Calculations on a Ga atom (bonded to 5 O; to 4 O without the defect; 2.92 Å from the defect) at interstitial H (charge +1; as a hydroxyl; nearest metals Ga at 2.3 Å, Ga at 2.4 Å, Ga at 2.7 Å, Ga at 2.9 Å and Ga at 3.0 Å) in amorphous gallium-zinc oxide (5:1 Ga:Zn) with DFT-r2SCAN (remark: not checked against measurements; a learned potential made the glass; without the cell's charged background, about 0.2 eV higher per unit of positive charge; with the core hole its sign may differ) yield an initial-state Ga 1s binding-energy shift (relative to its element's mean in the defect-free film) of 0.08 eV and an initial-state Ga 1s binding-energy shift (relative to the same atom without the defect) of 0.36 eV.
Calculations on interstitial H in a non-crystalline In-Sn-Zn mixed oxide (In:Sn:Zn = 4:1:1 by moles of metal) (sample #2, 150 atoms) with DFT-r2SCAN (remark: a learned potential made the glass; not checked against measurements) yield a mean energy over all O sites, relative to the most stable form found (charge +1) of 0.80 eV and a standard deviation of the energy over all O sites (charge +1) of 0.38 eV.
With DFT-r2SCAN, we obtain for Sc on Al's site next to Zr on Al's site in wurtzite AlN (P63mc) (in its lowest form at each charge) (remark: not checked against measurements) a lowest principal value of the elastic dipole (positive if it expands the crystal) (charge 0) of 19.9 eV, a middle principal value of the elastic dipole (positive if it expands the crystal) (charge 0) of 22.5 eV and a highest principal value of the elastic dipole (positive if it expands the crystal) (charge 0) of 26.3 eV.
Calculations on vacancy-mediated Ga diffusion in Pt-Al compound PtAl₂ (Fm-3m) (Al-site substitutional–vacancy pair, vacancy also on the Al site) with optB86b-vdW on r2SCAN geometries (remark: not checked against measurements; activation energies built on it missed their lab check) yield a migration barrier (in all three dimensions) of 0.94 eV and a top of the highest hop in which the guest moves (above the lowest guest-vacancy pair) of 0.79 eV.
With RPBE, we obtain for Mn in place of Al at the Σ = 9 (221) symmetric tilt grain boundary (tilt axis [1-10]) in CsCl-type RuAl (0.80 nm² per solute atom) (remark: not checked against measurements) a segregation energy from a substitutional site in bulk RuAl (negative if bound) (most stable site) of 0.02 eV.
With r2SCAN+rVV10, we obtain for the band of the bend of OH bonded to Si (the lower in wavenumber of 2 such; 2 modes per cell) at the reacting site before the step Ta-O-H* + HfCl4 → Ta-O-HfCl3* + HCl (earlier: TaCl5 binds at O-H and loses Cl as HCl, then H2O replaces the grafted group's Cl with OH, releasing HCl (four times)) on α-cristobalite SiO₂(101) with a single-silanol density of 4.9 nm⁻² (in-plane cell area of 1.6 nm²) (remark: such values missed their lab check in r2SCAN+rVV10) a harmonic wavenumber of the band's lowest mode of 993 cm-1 and a harmonic wavenumber of the band's highest mode of 1009 cm-1.
With DFT-r2SCAN, we obtain for an O atom (bonded to 3 In and 1 Ga; 2.40 Å from the defect) at an O vacancy (charge +2; the missing O was bonded to 2 In, 1 Ga and 1 Zn; nearest metals In at 2.3 Å, In at 2.3 Å, Ga at 2.3 Å, Zn at 2.4 Å and Ga at 3.6 Å) in a-InGaZnO (In:Ga:Zn = 3:2:1) (remark: such values missed their lab check; a learned potential made the glass; includes a lasting rearrangement of the glass; the sign means little, as η is near 1) a quadrupole coupling C_Q of ¹⁷O of -2.71 MHz and a field-gradient asymmetry η of 0.96.
With HSE06 ΔSCF on r2SCAN geometries, we obtain for Tc on Hf's site in monoclinic HfO2 (P21/c) (charge +3, atom: O with 1 Tc at 1.80 Å and 2 Hf at 2.27 to 2.32 Å, 1.8 Å from the defect) (remark: such values missed their lab check) a core-level O 1s binding-energy shift (relative to the same site in the perfect crystal) of 2.06 eV and a core-level O 1s binding-energy shift (relative to the mean over O's sites in the perfect crystal) of 1.80 eV.
Calculations on a surface Ta atom (bonded to 10 Ta, and to Cl of the adsorbate; 0.1 Å above the adsorbate-free surface's top heavy atom; one of 6 alike) beside reacted SiCl4 (split into ClSi (on Ta) and 3 × Cl (on Ta)) on pristine Ta(110) (θ = 0.81 nm⁻²) with r2SCAN+rVV10 (remark: other products may be lower) yield a shortest bond length Ta-Ta of 2.74 Å, a longest bond length Ta-Ta of 3.44 Å and a bond length Ta-Cl (to the adsorbate) of 2.54 Å.
With rev-vdW-DF2//r2SCAN+rVV10, we obtain for the reaction SiCl4 → SiCl3* + Cl* (dissociative adsorption) on bare Cu(111) surface (A = 0.88 nm² per surface cell) (remark: r2SCAN+rVV10 missed its lab check on barriers) an activation barrier (from the adsorbed state) of 0.82 eV, a transition-state energy (relative to the separated reactants) of 0.47 eV, a reverse barrier of 1.50 eV and an overall barrier (largest rise from any state to a later one) of 0.82 eV.
Calculations on an O atom (neighbours Ga at 1.82 Å (which has 4 O), Ga at 1.84 Å (4 O), Zn at 2.05 Å (4 O)) in amorphous gallium-zinc oxide (2:1 Ga:Zn) (pristine structure from quench run 4) with LAK ΔSCF on r2SCAN geometries (remark: not checked against measurements; a learned potential made the glass) yield a core-level O 1s binding-energy shift (relative to its element's mean in the defect-free film) of -0.06 eV.
With DFT-r2SCAN, we obtain for an O vacancy with added H near the interface of orthorhombic Hf0.5Zr0.5O2(100) on amorphous SiO2 (0.3 Å into the orthorhombic Hf0.5Zr0.5O2 from interface 2) (remark: one site in one model; the defect moves or rebonds away from this site; the passivant doesn't stay bonded at the defect; a nearby site is lower; a lower state of another sort isn't counted; includes a wider rearrangement of the stack; its depth differs with its charge; not checked against measurements) a binding energy (positive if bound) relative to interstitial H 2.8 Å into the amorphous SiO2 (Fermi level at the VBM of orthorhombic Hf0.5Zr0.5O2) of -0.40 eV.
With HSE06-D3(BJ)//r2SCAN+rVV10, we obtain for the etch step *SH + *SH → *S + H2S(g) (H2S forming from SH and a neighbouring SH; once the site has reacted with 2 HBr) on sphalerite-type ZnS(110), clean surface (surface area of 1.22 nm² per cell) (remark: not checked against measurements; the initial surface may have a lower form) an activation barrier of 1.18 eV and a reverse barrier (from the adsorbed products) of 1.07 eV.
With HSE06 (partly with r2SCAN force constants) + T-matrix and Boltzmann transport, we obtain for Hf_Al in alpha-Al₂O₃ (R-3c) (defect charge -1, conc. 1E20 cm-3, w/o free-carrier scattering, directional avg.) (remark: the same calculation in r2SCAN missed its lab check on dopants that give free carriers; the defect's scattering is probably a little low; may not be converged in the phonon mesh) a lattice thermal conductivity at 300 K (free paths limited by boundaries to 20 nm) of 9.66 W/(m K), a lattice thermal conductivity at 300 K (free paths limited by boundaries to 100 nm) of 13.8 W/(m K) and a lattice thermal conductivity at 300 K (free paths limited by boundaries to 1000 nm) of 18.7 W/(m K).
With DD-PBE0 on r2SCAN geometries, we obtain for a single interstitial Ir atom in a-Zr₂Al₂O₇ (charge q = +1, EF − E_VBM = Eg/2, mean of the per-cell minimum-energy sites) (remark: not checked against measurements; a learned potential made the glass) a solution energy (against a free Ir atom) of -3.93 eV.
With HSE06 on r2SCAN geometries, we obtain for an In atom (bonded to 5 O; 3.81 Å from the defect) at interstitial H (charge -1; as a hydroxyl; nearest metals Zn at 2.3 Å, Zn at 2.4 Å, Zn at 2.5 Å, Zn at 2.5 Å and Zn at 2.5 Å) in amorphous indium-zinc oxide (1:3 In:Zn) (remark: such values missed their lab check, which had only other elements; a learned potential made the glass; it may ionize in a larger cell; metals trap two of the electrons, and in HSE06 such forms are almost never as stable as charge +1) a quadrupole coupling C_Q of ¹¹⁵In of 180 MHz.
Calculations on an O atom (bonded to 2 In and 1 Ga; 3.51 Å from the defect) at interstitial H (charge -1; as a hydroxyl; nearest metals Ga at 2.4 Å, In at 2.5 Å, In at 2.7 Å, In at 2.7 Å and In at 2.8 Å) in amorphous indium-gallium oxide (2:1 In:Ga) with DFT-r2SCAN (remark: such values missed their lab check; a learned potential made the glass; metals trap two of the electrons, and in HSE06 such forms are almost never as stable as charge +1) yield a quadrupole coupling C_Q of ¹⁷O of 2.64 MHz and a field-gradient asymmetry η of 0.39.
Calculations on Mg_B in c-BN (q = -1) with HSE06 (partly with r2SCAN force constants) + T-matrix (remark: not checked against measurements; the defect's scattering is probably a little low; a charged defect's resonance can depend on the cell's size) yield a lowest resonant phonon-scattering frequency (sharp or broad, from the scattering phase shifts) of 9.6 THz.
With DD-r2SCAN, we obtain for Se_O in monoclinic Ga₂O₃ (O site surrounded by 3 Ga atoms averaging 1.91 Å away, m_tot(q = +1) = 1 μB, m_tot(q = 0) = 0 μB) (remark: one charge is never the lowest (negative U); such values missed their lab check) an emission width at 0 K (electron capture at charge +1) of 0.49 eV.
Calculations on the band of the skeletal bend at N bonded to two Ag and two C (mixed with the rock of CH3 bonded to N; one mode per cell) at the reacting site after the step SiMe3(NMe2) → SiMe3* + NMe2* on bare Ag(111) surface (in-plane cell area of 1.2 nm²) with rev-vdW-DF2 (remark: such values missed their lab check in r2SCAN+rVV10; the product may have lower forms) yield a harmonic wavenumber of 463 cm-1.
With HISS, we obtain for interstitial O near the interface of Al2O3 on Al0.25Ga0.75N(0001) (5.4 Å into the Al0.25Ga0.75N from interface 2, the N face, (000-1), of Al0.25Ga0.75N against Al2O3, bonded to 2 Al + 2 Ga at charge +2, bonded to 2 Al + 1 N at charge 0) (remark: one site in one model; includes a wider rearrangement of the stack; the defect moves or rebonds away from this site; the same calculation in HSE06 missed its lab check) an effective correlation energy U (charge +1) of -0.17 eV.
Calculations on HfO₂ in the tetragonal P42/nmc structure with Tb replacing 6.25% of the cations, charge-balanced by vacancies on 1.56% of the O sites (fully relaxed, single Hf₃₀Tb₂O₆₃ SQS) with DFT-PBEsol (remark: not checked against measurements) yield a shortest edge of the pseudocubic cell of 5.065 Å, a middle edge of the pseudocubic cell of 5.076 Å and a longest edge of the pseudocubic cell of 5.146 Å.
With PBEsol (partly with r2SCAN force constants) + T-matrix and Boltzmann transport, we obtain for F_O in ZnInGaO₄ (zinc indium gallium oxide) (R3m) (ordered model, O site with 1 Ga and 3 Zn neighbors, q = +1, defect density 1e20 cm⁻³, without phonon-carrier scattering) (remark: the same calculation in r2SCAN missed its lab check on dopants that give free carriers; the defect's scattering is probably a little low; the real, disordered material conducts heat much less well) a mean phonon-defect scattering rate from the force-constant change alone (0.5 THz) of 0.0097 ns⁻¹ and a mean phonon-defect scattering rate from the force-constant change alone (1 THz) of 0.29 ns⁻¹.
With DFT-r2SCAN, we obtain for V diffusion along the [1-210] symmetric tilt boundary with a (10-12) boundary plane in hcp Ru (remark: this method missed its lab check) an activation energy including any defect formation (along [1-210]) of 3.88 eV and an activation energy including any defect formation (along [10-1-1]) of 4.16 eV.
With DFT-HSE06, we obtain for interstitial H in the Si₂N₂O/Si(001) interface region (1.3 Å into the Si from interface 2, bonded to 2 Si at charge +1, bonded to 1 Si at charge -1) (remark: one site in one model; this method missed its lab check) a transition level above valence band of Si (+1/-1) of 0.71 eV, a transition level below conduction band of Si (+1/-1) of 0.41 eV, a transition level above valence band of amorphous Si2N2O (+1/-1) of 2.50 eV and a transition level below conduction band of amorphous Si2N2O (+1/-1) of 2.51 eV.
With DFT-PBEsol, we obtain for layered hexagonal (held flat) GaN with In on 8.33% of the cation sites (clamped to the wurtzite phase's (0001) plane at +1% biaxial strain, one quasi-random Ga44In4N48 cell) (remark: not checked against measurements) an energy relative to the wurtzite film of 495.3 meV per formula unit.
Calculations on Er-doped polar orthorhombic ZrO₂ (Pca2₁) with Er on 6.25% of cation sites and charge-compensating vacancies on 1.56% of O sites ((111) film, -2% biaxial strain, one Zr₃₀Er₂O₆₃ SQS) with r2SCAN+rVV10 yield a mean polar displacement of the anions from their fluorite sites of 0.279 Å.
With HSE06-D3(BJ)//r2SCAN+rVV10, we obtain for the ligand transfer F* + Al(CH3)3 → CH3* + AlF(CH3)2, which hands CH3 to a top Mg atom (originally bonded to 5 F; already with 1 CH3 in place of as many F) on MgF₂(110) facet (surface area of 1.58 nm² per cell) (remark: not checked against measurements; the product has a lower form) a reaction energy (from the separated reactants to the separated products) of 2.00 eV.
Calculations on cadmium-doped SiGe (F-43m) with a dopant concentration of 7.3×10²⁰ atoms/cm³ (3.12% of the silicon replaced) (long-range-ordered alloy, regularly spaced neutral dopants, constrained to the pristine r2SCAN cell, no SO coupling) with TASK on r2SCAN geometries (remark: not checked against measurements; its carriers are neither clearly free nor bound) yield an energy of the conduction valley at L relative to the band edge (undoped host) of 0.541 eV and a change on doping in the energy of the conduction valley at L relative to the band edge of 0.017 eV.
Calculations on interstitial O near the interface of amorphous Al2O3 on amorphous InGa3Zn2O8 (5.8 Å into the amorphous InGa3Zn2O8 from interface 1, bonded to 1 O at charge +2, bonded to 1 Ga + 2 In + 1 Zn at charge -2) with DFT-r2SCAN (remark: one site in one model; the glass itself may hold the carrier; the defect moves or rebonds away from this site; its depth differs with its charge; the same calculation in HSE06 missed its lab check) yield a transition level above valence band of amorphous InGa3Zn2O8 (0/-2) of 0.61 eV.
Calculations on substitutional Sn on the Ga site at the As-core undissociated 60° dislocation in GaAs (gallium arsenide) (F-43m) (Burgers vector 1/2⟨110⟩, line along ⟨110⟩, glide plane (111), core structure: glide set, with a 5/7 ring and a single period, one defect per 16.0 Å of line) with HSE06 on r2SCAN geometries (remark: not checked against measurements; includes the potential of a charged line, which depends on the cell) yield a transition level above the bulk valence band (+1/0, at the core) of 1.03 eV.
With r2SCAN+rVV10, we obtain for the InP(110)-supported Zn_3 cluster (bare support) (unreacted with the surface) (remark: this method missed its lab check; may include a change of the surface itself) an energy of the heaped or upright form less the flat-lying form of 0.70 eV.